DFT results

DFT-LDA predicts that orthorhombic Pd$_{6}$In$_{3}$Hf$_{2}$Ga intermetallic [Cmmm] (remark: doubtful: it includes the strain energy of another functional's geometry) has an enthalpy of mixing ΔH$_{mix}$ from the P4/mmm end members Pd$_{2}$InHf and Pd$_{2}$InGa of -17.43 meV per atom.